Computed values

| crystal | space group | theory | other spins edge below the valence band top [eV] | other spins edge above the conduction band bottom [eV] |
|---|---|---|---|---|
| KAg₂CrCl₆ | R3, no. 146 | r²SCAN+U+rVV10 | 0.03 | 1.21 |
| AgPbPuSe₃ | P2₁/m, no. 11 | r²SCAN+rVV10 | 0.58 | 0.68 |